freestanding ZrO2 membrane with (100) faces and 6 cation layers, derived from the antipolar orthorhombic Pbca polymorph, orientation given for a 10.1 × 5.3 × 5.1 Å bulk cell, excess oxygen bound as peroxide, 2 O per 27 Å² cell on each surface; one-shot HSE06 on r2SCAN+rVV10 orbitals and geometries (remark: not checked against measurements; the k-mesh can miss a band edge); electron affinity (from the bulk band edge, mean of both faces) 4.62 eV
a free-standing (010) film of 6 cation layers cut from monoclinic (P21/c) Hf0.5Zr0.5O2, Hf and Zr in alternate planes, with 1 × (O replaced by NH) on each face per 27 Å² cell; r2SCAN+rVV10 (remark: not checked against measurements; sensitive to the arrangement of H; the k-mesh can miss a band edge); electron affinity (from the bulk band edge, mean of both faces) 2.76 eV
free-standing (011) slab of monoclinic (P21/c) HfO2 with 8 cation layers, under +1.5% biaxial strain, clean surfaces; HSE06 on r2SCAN+rVV10 geometries (remark: not checked against measurements; the k-mesh can miss a band edge); electron affinity (from the bulk band edge, mean of both faces) 1.31 eV
substrate-free brookite-type TiO2 film ((001) orientation, 6 cation layers), orientation given for a 9.2 × 5.4 × 5.1 Å bulk cell, excess oxygen bound as peroxide, 2 O per 50 Å² cell on each surface; r2SCAN+rVV10 (remark: not checked against measurements; the k-mesh can miss a band edge); electron affinity (from the bulk band edge, face with the higher vacuum level) 5.02 eV; electron affinity (from the bulk band edge, face with the lower vacuum level) 4.94 eV